Computed values

alpha-cristobalite SiO2 (101) surface carrying 4.9 × 10¹⁴ NH2/cm², band of the N-H stretch of NH2 bonded to Hf and Si (the higher in wavenumber of 2 such; one mode per cell) at the reacting site after the step N-H* + HfCl4 → N-HfCl3* + HCl, lateral cell size 1.6 nm²
functional: HSE06-D3(BJ)
remark: not checked against measurements; one of several forms of this termination; the product may have lower forms
integrated IR absorption intensity per cell, polarised along the surface normal: 12 km/mol

Si(100)-(2×1), with one OH and one H on each dimer, and every OH on the same side of the row, band of the symmetric C-H stretch of CH2 bonded to C and N (the higher in wavenumber of 2 such; one mode per cell) at the reacting site after the step O-H* + Hf(NEtMe)4 → O-Hf(NEtMe)3* + HNEtMe, 1.2 nm² cell
functional: PBEsol
remark: not checked against measurements; the product may have lower forms
integrated IR absorption intensity per cell, polarised along the surface normal: 27 km/mol

β-Si3N4(0001) (NH2: 6.0 nm⁻², NH: 6.0 nm⁻²), band of the symmetric N-H stretch of NH2 bonded to Si (one mode per cell) at the reacting site before the step N-MoF5* + NH3 → N-MoF4(NH2)* + HF (earlier: MoF6 binds at N-H and loses F as HF; one surface proton had also moved), lateral cell size 1.5 nm²
functional: r2SCAN+rVV10
remark: not checked against measurements
integrated IR absorption intensity per cell, polarised along the surface normal: 5.5 km/mol